Calculated properties

## wurtzite ZnO [P63mc], vacancy of O next to a vacancy of Zn, charge +2, spin 1, about Cs symmetry, nucleus: Zn with 4 O at 1.90 to 2.00 Å, 4.69 Å from the atom with the most spin
HSE06 results
quadrupole coupling eQVzz/h of ⁶⁷Zn: -14.9 MHz
field-gradient asymmetry η: 0.05
net spin on the atom (in its Voronoi cell): 0.001 electrons
net s spin on the atom (in its PAW sphere): -0.001 electrons
net d spin on the atom (in its PAW sphere): 0.002 electrons

## diamond cubic Si [Fd-3m], interstitial Cr, charge +1, spin 5/2, about Td symmetry, nucleus: Si with 4 Si at 2.35 to 2.42 Å and 1 Cr at 2.75 Å, 2.75 Å from the atom with the most spin, mean of 6 alike
HSE06 results
net spin on the atom (in its Voronoi cell): 0.053 electrons
net s spin on the atom (in its PAW sphere): -0.001 electrons
net p spin on the atom (in its PAW sphere): 0.007 electrons
net d spin on the atom (in its PAW sphere): 0.004 electrons

## amorphous mixed oxide of indium, gallium and zinc in the atomic proportions 5:1:6, O atom (bonded to 1 In and 3 Zn; 2.67 Å from the defect) at interstitial H (charge +1; as a hydroxyl; nearest metals Zn at 2.5 Å, In at 2.5 Å, Ga at 2.6 Å, Zn at 2.7 Å and Zn at 3.0 Å)
r2SCAN results
remark: not checked against measurements; a learned potential made the glass; includes a lasting rearrangement of the glass; without the cell's charged background, about 0.2 eV higher per unit of positive charge; with the core hole its sign may differ
initial-state O 1s binding-energy shift (relative to its element's mean in the defect-free film): 0.01 eV
initial-state O 1s binding-energy shift (relative to the same atom without the defect): -0.10 eV

## H-covered GaN(0001)-(2×2) surface with N adatoms, neutral In atom on Ga's site, surface cell area 1.05 nm²
ωB97M-V//r2SCAN+rVV10 results
remark: r2SCAN+rVV10 missed its lab check
segregation energy from the fifth atomic layer to the top atomic layer (a covered site) (negative if favourable): -0.22 eV
segregation energy from the fifth atomic layer to the top atomic layer (a site that bears an adatom) (negative if favourable): -0.69 eV
segregation energy from the fifth atomic layer to the third atomic layer (negative if favourable): -0.71 eV

## gallium-doped SiGe (F-43m) with a dopant concentration of 2.2×10²⁰ atoms/cm³ (0.926% of the germanium replaced), ordered alloy phase, periodic dopants in the neutral charge state, undoped r2SCAN lattice vectors, spin-orbit effects omitted
TASK on r2SCAN geometries results
remark: the same calculation in HSE06 missed its lab check
theoretical change in the band gap on doping (between the host-like band edges): -0.026 eV

## an isolated pair of neutral Hf and Pb atoms, lowest electronic state found, the interaction energy over the bare nuclei's repulsion
scalar-relativistic r2SCAN results
remark: not checked against measurements; lacks spin-orbit coupling, which matters here
screening function (2 Å apart): 8.38e-05
screening function (2.2 Å apart): 4.67e-07
screening function (2.4 Å apart): -3.99e-05

## N(ads) on Mo(110) with an existing NH coverage of 12.5 nm⁻², 1.12 nm² surface supercell
optB88-vdW//rev-vdW-DF2 results
remark: the same calculation in rev-vdW-DF2 missed its lab check on clean surfaces
formation energy (against NH3(g) and H2(g)): -0.37 eV
change in adsorption energy from the clean surface (positive if weaker): 0.64 eV

## clean m-HfO₂(001), surface Hf atom (bonded to 6 O, and to Cl of the adsorbate; 0.6 Å below the adsorbate-free surface's top heavy atom) beside intact adsorbed MoO2Cl2, adsorbed at an areal density of 0.95/nm²
HSE06 ΔSCF on r2SCAN+rVV10 geometries results
remark: its lab check passed, but had no case like this; the surface is metastable, as it has a lower form; partly dissociated, with a bond stretched by over 18%; its calibration, in a metal, may not carry over; at best metastable, as a reacted form is lower; a bond of the surface opens; less sure for a transition metal in a compound
core-level Hf 4f7/2 binding energy (from the vacuum level of the adsorbate-free surface, calibrated to one measured line): 22.19 eV

## 4-layer stack of InSe in AbbA BaaB AbbA BaaB stacking, registry given bottom first, anions in caps
HSE06-D3(BJ) on r2SCAN+rVV10 geometries results
remark: not checked against measurements
electrostatic potential step (vacuum above minus below): 0.0 mV
out-of-plane 2D polarization (positive upward): 0.000 pC/m

## marcasite ruthenium diphosphide
rev-vdW-DF2 results
remark: not checked against measurements
harmonic enthalpy of formation at 298 K (from solid Ru and black phosphorus): -0.628 eV/atom

## amorphous ternary oxide containing gallium and zinc in a mole ratio of 2 to 1, Zn atom (neighbours O at 1.93, 1.94, 1.98 and 2.06 Å; nearest metal Ga at 3.06 Å; 2.32 Å from the defect) at interstitial H (charge +1; as a hydroxyl; nearest metals Zn at 2.3 Å, Ga at 2.4 Å, Zn at 2.6 Å, Zn at 2.8 Å and Ga at 3.1 Å)
LAK ΔSCF on r2SCAN geometries results
remark: not checked against measurements; a learned potential made the glass; without the cell's charged background, about 0.2 eV higher per unit of positive charge
core-level Zn 2p binding-energy shift (relative to its element's mean in the defect-free film): 0.30 eV

## a-InGaZnO₄ (cooling rate 3 K/ps), O atom (bonded to 1 In, 2 Ga and 1 Zn; 3.60 Å from the defect) at interstitial H (charge -1; as H on metal; nearest metals Zn at 1.7 Å, In at 2.0 Å, Ga at 2.4 Å, Zn at 3.0 Å and Ga at 3.1 Å)
HSE06 on r2SCAN geometries results
remark: such values missed their lab check; a learned potential made the glass; usually not the lowest form at this charge
quadrupole coupling C_Q of ¹⁷O: 4.45 MHz

## Ta on Zr's site beside an adatom of H in free-standing monolayer 1T-ZrS2
HSE06 results
remark: such sites, shapes and spins missed their lab check
net spin moment (charge +2): 0.0 μB
distance from the Ta atom to its nearest neighbour, S (charge +2): 2.30 Å
Bader charge of the Ta atom (charge +2): 2.28 e
distance from the H atom to its nearest neighbour, S (charge +2): 1.34 Å
height of the H atom above the sheet's outer atomic plane (charge +2): 1.26 Å
Bader charge of the H atom (charge +2): 0.09 e

## (La, Ga) co-substituted perovskite CaTiO₃ (2 La on Ca sites and 2 Ga on Ti sites per 8 formula units), one quasi-random cell, stress-free, space group Pm
HSE06 on r2SCAN+rVV10 geometries results
remark: not checked against measurements
theoretical band gap: 3.9 eV

## rutile germanium(IV) oxide [P4₂/mnm], O-site vacancy neighboring an Al atom occupying a Ge lattice site, charge -1, atom: Ge with 5 O at 1.91 to 1.95 Å, 1.7 Å from the defect
r2SCAN results
remark: the vacancy's electrons may be shared out unevenly
Bader charge of Ge (ground state): 1.96 e
change in the Bader charge of Ge (from the perfect crystal): -0.62 e

## native oxide of Co metal (wurtzite CoO(0001) model, 5.7 bridging OH groups per nm²), reaction Ru(EtCp)2 → Ru(EtCp)* + EtCp* (Ru(EtCp)2 = bis(ethylcyclopentadienyl)ruthenium), 10 Pa gas pressure, 1.40 nm² cell
transition-state theory on HSE06-D3(BJ)//r2SCAN+rVV10 results
remark: r2SCAN+rVV10 missed its lab check on sticking probabilities; a lower path may exist; the saddle covers only part of the step; with estimated vibrations
log10 of the rate constant of the reaction from the adsorbed state in s⁻¹ (250 °C): -11.5

## F at the Mo(110)/TiN(111) coincidence interface with Ti-terminated TiN, A = 0.98 nm² per solute, coincidence lattice of 14:13 surface meshes, azimuthal rotation 0.8°, TiN strained by 0.2% and -2.7%
r2SCAN results
remark: not checked against measurements; an idealized interface, with no sites tried inside the TiN
free-surface segregation energy from a substitutional site in bulk Mo (negative if bound) (solute on the TiN fracture surface): -6.55 eV

## a shorted capacitor of polar (Pca21) ZrO2 (001) between SrO-ended SrVO3(001) electrodes, 8 cation planes thick, cubic perovskite SrVO3 strained to fit the film, abrupt single-domain model, polarization counted from cubic fluorite
PBEsol on r2SCAN+rVV10 geometries results
remark: the same calculation in r2SCAN+rVV10 missed its lab check; the electrode is strained by up to 6.3%; sensitive to spin; includes any change in the interface's bonding
change in the electron barrier on polarization switching (pointing away from the electrode minus toward it): -0.21 eV

## NH₂-covered α-cristobalite SiO₂(101) (4.9 groups per 100 Å²), reaction N-H* + AlCl3 → N-AlCl2* + HCl (first ligand exchange), surface cell area 1.63 nm²
transition-state theory on RPBE//r2SCAN+rVV10 results
remark: r2SCAN+rVV10 missed its lab check on barriers; a higher saddle may lie on the way; the products lie above the transition state; the surface is metastable, as it has a lower form
log10 of the rate constant of crossing the barrier in s⁻¹ (from the adsorbed state, 100 °C): -5.6
log10 of the rate constant of crossing the barrier in s⁻¹ (from the adsorbed state, 200 °C): -1.9
log10 of the rate constant of crossing the barrier in s⁻¹ (from the adsorbed state, 300 °C): 0.5
log10 of the rate constant of crossing the barrier in s⁻¹ (from the adsorbed state, 400 °C): 2.1

## gas-phase reaction SiH2(NMe2)2 + NH3 → SiH2(NH2)(NMe2) + HNMe2
ωB97M-V//PBE0-D3(BJ) results
remark: not checked against measurements
reaction enthalpy at 298 K: 5.4 kJ/mol
Gibbs energy of reaction at 298 K and 1 bar: -3 kJ/mol
Gibbs energy of reaction at 500 K and 1 bar: -10 kJ/mol
Gibbs energy of reaction at 700 K and 1 bar: -18 kJ/mol

## gaseous Pd(O2CH), name: (formato)palladium
B2GP-PLYP-D3(BJ)//ωB97X-D3(BJ) results
remark: not checked against measurements; spin-contaminated
adiabatic ionization energy: 9.19 eV

## conversion of H₂O₂ and Ge(OH)₃(NH₂) to NH₃ and Ge(OH)₃(OOH) in an aqueous medium, solutes in molecular (undissociated) form, 1 M in pure water, implicit solvation only
r2SCAN-D4/SMD//B3LYP-D4 results
remark: checked against only a few measurements
Gibbs energy of reaction at 25 °C: -7.9 kJ/mol

## single Mo atom adsorbed on the Ti(0001) surface at a biaxial tensile strain of 1.5%
PBEsol results
remark: the same calculation in r2SCAN+rVV10 missed its lab check on metal adatoms; functionals disagree on its spin
adsorption energy from the free atom (negative if bound): -5.572 eV

## gaseous ZnCl(OAc), name: (acetato)chlorozinc
binary-encounter-Bethe (BEB) theory on Hartree-Fock orbitals with an ωB97M-V threshold results
remark: not checked against measurements
total electron-impact ionization cross section at 12 eV: 0.227 Å²
total electron-impact ionization cross section at 15 eV: 1.22 Å²
total electron-impact ionization cross section at 20 eV: 3.52 Å²
total electron-impact ionization cross section at 30 eV: 7.29 Å²
total electron-impact ionization cross section at 50 eV: 10.9 Å²
total electron-impact ionization cross section at 70 eV: 12.0 Å²

## RuAl(110) with 9.0 F per nm² on its terrace, etch step *AlF + *F → AlF2(g) (the Al is an adatom, and takes F from the terrace), 1.00 nm² cell
r2SCAN+rVV10 results
remark: not checked against measurements; its electronic state is in doubt; r2SCAN+rVV10's magnetism here may be an artefact; the open-shell product is less sure
reaction energy (to the separated products): 2.72 eV
desorption energy of the gaseous product: 3.07 eV

## CoSi [P213], interstitial B
r2SCAN results
relaxation volume (216-site supercell): 8.2 Å³
distance from the defect atom to the nearest Si atom: 1.95 Å
Bader charge of the B defect atom: -1.65 e

## clean Si-Co-Si trilayer-terminated CoSi₂(111), O atom (in C5MoO5; bonded to C; one of 5 alike) of reacted Mo(CO)6 (split into C5MoO5 (on Co and Si) and CO (on Co)), adsorbed at an areal density of 0.91/nm²
r2SCAN ΔSCF on r2SCAN+rVV10 geometries results
remark: its lab check passed, but had no case like this; other products may be lower; a charge-transfer final state, so the main line may lie higher
core-level O 1s binding energy (from the Fermi level, calibrated to one measured line): 532.50 eV

## single Cu atom on S-deficient freestanding monolayer 1H-MoS₂, one S atom removed from the top surface
RPBE on r2SCAN+rVV10 geometries results
remark: the same calculation in r2SCAN+rVV10 missed its lab check
binding energy (at its deepest site, against the free atom, positive if bound): 2.24 eV
energy relative to the free atom (at the transition state for passing through): 3.01 eV
energy relative to an adatom on the pristine sheet (at its deepest site): -1.46 eV
energy relative to an adatom on the pristine sheet (at the transition state for passing through): 3.78 eV

## removal of one chlorine atom from an isolated CClI₂ molecule to leave CI₂
r2SCAN-D4//ωB97X-D3(BJ) results
remark: not checked against measurements
bond dissociation energy at 0 K: 3.20 eV

## amorphous mixed oxide of indium, gallium and zinc in the atomic proportions 1:3:2, Zn atom (bonded to 4 O; 2.58 Å from the defect) at an O vacancy holding one H (charge +1; as H on metal; the missing O was bonded to 1 In, 1 Ga and 2 Zn; nearest metals Ga at 1.8 Å, Zn at 1.9 Å, In at 2.4 Å, Zn at 2.6 Å and Ga at 3.6 Å)
r2SCAN results
remark: not checked against measurements; a learned potential made the glass; without the cell's charged background, about 0.2 eV higher per unit of positive charge; with the core hole its sign may differ
initial-state Zn 1s binding-energy shift (relative to its element's mean in the defect-free film): 0.44 eV
initial-state Zn 1s binding-energy shift (relative to the same atom without the defect): 0.00 eV

## the gas-phase reaction [Mg(SH)2]2 → 2 Mg(SH)2
ωB97M(2)//PBE0-D3(BJ) results
remark: not checked against measurements
dissociation enthalpy at 298 K: 177.7 kJ/mol

## clean Ru(0001), ordered monolayer of the thiol C11H25NS (R-SH → RS* + ½ H2, R = 11-aminoundecyl), packing density 5.29 molecules/nm², 1 per supercell
rev-vdW-DF2 results
remark: this kind of calculation missed its lab check; such changes were mostly too negative
change in work function on coating: -2.69 eV